First-principles data

Task: estimate the DFT (PBE) result for ZrPtGe2 (Pmn21, orthorhombic).
Answer: density of states within about 0.2 eV of the Fermi energy 0.409 states/eV per atom

Q: What does r2SCAN+rVV10 give for Ta2NbRu3 (P4/mmm)?
A: The density of states within about 0.2 eV of the Fermi energy is 0.691 states/eV per atom.

Task: estimate the DFT (PBE) result for HfSeTe (P-3m1, trigonal).
Answer: density of states within about 0.2 eV of the Fermi energy 0.222 states/eV per atom

Q: What does DFT (PBE) give for ZrSiSe4 (P-4m2) (at 4 GPa)?
A: The density of states within about 0.2 eV of the Fermi energy is 0.185 states/eV per atom.

Task: estimate the DFT (PBE) result for RePdAs (P-62m) (on the lattice of NiPdAs).
Answer: density of states within about 0.2 eV of the Fermi energy 0.724 states/eV per atom

Q: What does DFT (PBE) give for AuBe (P213)?
A: The density of states within about 0.2 eV of the Fermi energy is 0.233 states/eV per atom.

Q: What does rev-vdW-DF2 give for shandite-type Ni3Sn2S2 (R-3m, rhombohedral) ((10-10)-plane biaxial strain: +1%, cell clamped out of plane)?
A: The density of states within about 0.2 eV of the Fermi energy is 0.514 states/eV per atom.

Q: What does r2SCAN meta-GGA give for LaNi2ZnSi (I4mm)?
A: The density of states within about 0.2 eV of the Fermi energy is 0.811 states/eV per atom.

Task: estimate the WC result for In2Ga2SbBi3 (Pm, monoclinic) ((001) in-plane biaxial strain of -2.4%) (remark: doubtful).
Answer: density of states within about 0.2 eV of the Fermi energy 0.335 states/eV per atom

Q: What does optB88-vdW give for ZrTiNb2N4 (R3m) (+2% biaxial strain in the (0001) plane)?
A: The density of states within about 0.2 eV of the Fermi energy is 0.415 states/eV per atom.

Task: estimate the r2SCAN+rVV10 result for Ca2ZrRuO6 (P4/mmm, tetragonal).
Answer: density of states within about 0.2 eV of the Fermi energy 0.203 states/eV per atom, spin polarization near the Fermi level -89.73 % and maximum local spin moment 1.515 μ_B

Q: What does WC give for RuFe (Pm-3m, cubic)?
A: The density of states within about 0.2 eV of the Fermi energy is 1.279 states/eV per atom, the avg. Fermi velocity vF is 4.065 10⁵ m/s, the spin polarization near the Fermi level is -21.35 % and the maximum local spin moment is 2.360 μ_B.

Task: estimate the r2SCAN+rVV10 result for rutile WO2 (P42/mnm) (at 2.5 GPa).
Answer: density of states within about 0.2 eV of the Fermi energy 0.223 states/eV per atom

Q: What does DFT-LDA give for Ru2GeSi (P4/mmm, tetragonal)?
A: The density of states within about 0.2 eV of the Fermi energy is 0.172 states/eV per atom and the avg. Fermi velocity vF is 8.169 10⁵ m/s.

Task: estimate the r2SCAN meta-GGA result for Cd3Cu3P4 (P-42m, tetragonal) (external pressure of 8 GPa) (remark: doubtful).
Answer: density of states within about 0.2 eV of the Fermi energy 0.471 states/eV per atom

Q: What does DFT-LDA give for CdSiSbCl (P3m1)?
A: The density of states within about 0.2 eV of the Fermi energy is 0.520 states/eV per atom.

Q: What does DFT-LDA give for IrO2 (P42/mnm)?
A: The density of states within about 0.2 eV of the Fermi energy is 0.476 states/eV per atom.

Q: What does DFT (PBE) give for isoferroplatinum (FePt3) (remark: not the ground state)?
A: The density of states within about 0.2 eV of the Fermi energy is 1.087 states/eV per atom, the avg. Fermi velocity vF is 3.277 10⁵ m/s, the spin polarization near the Fermi level is -36.08 % and the maximum local spin moment is 3.265 μ_B.
Measurements on FePt3 (Pm-3m) find an ordered moment of 3.3 μB (Cu3Au type, for Fe, 0 K, saturation moment).

Task: estimate the DFT-LDA result for MnNiP (P-62m, hexagonal) ((10-10) in-plane biaxial strain of +2.4%).
Answer: density of states within about 0.2 eV of the Fermi energy 0.639 states/eV per atom, spin polarization near the Fermi level -55.18 % and maximum local spin moment 2.185 μ_B

Q: What does DFT (PBEsol) give for HfZrCrN3 (P3m1, trigonal) (remark: not the ground state)?
A: The density of states within about 0.2 eV of the Fermi energy is 0.323 states/eV per atom, the spin polarization near the Fermi level is -7.50 % and the maximum local spin moment is 1.934 μ_B.

Task: estimate the DFT-LDA result for BaSn2Bi2 (P-3m1, trigonal) (remark: doubtful).
Answer: density of states within about 0.2 eV of the Fermi energy 0.496 states/eV per atom

Task: estimate the DFT (PBE) result for B2 CoAl (Pm-3m, cubic) (+1% axial strain in the [111] direction).
Answer: density of states within about 0.2 eV of the Fermi energy 0.453 states/eV per atom, avg. Fermi velocity vF 3.052 10⁵ m/s, strain-induced change in total energy 1.157 meV per atom and uniaxial stress (+ tensile, − compressive) 3.227 GPa

Task: estimate the DFT (PBE) result for WMoN (R3m, rhombohedral) (external pressure of 1.5 GPa).
Answer: density of states within about 0.2 eV of the Fermi energy 0.546 states/eV per atom and avg. Fermi velocity vF 4.020 10⁵ m/s

Q: What does rev-vdW-DF2 give for WSnHfSe6 (P3m1, trigonal)?
A: The density of states within about 0.2 eV of the Fermi energy is 0.221 states/eV per atom.